Calculated properties

compound & space group & case & method & result \\
\hline
AlB2-type TiB2 & P6/mmm & Ir substituting for Ti, 1 in 8 & r2SCAN & substitution energy E$_{sub}$ 4.86 eV \\
Sc$_{3}$GeTe$_{2}$ & No. 15 & - & r2SCAN & density of states within about 0.4 eV of the Fermi energy 0.394 states/eV per atom \\
TiZrCN & No. 160 & neutral antisite titanium on the zirconium sublattice (Ti$_{Zr}$), 28-atom supercell & PBEsol & density of states within about 0.4 eV of the Fermi energy 0.303 states/eV per atom \\
Ba2CdB2O6 & C2/m & (100) surface, 12.7 Å film & PBEsol & surface formation energy 0.73 J m⁻² \\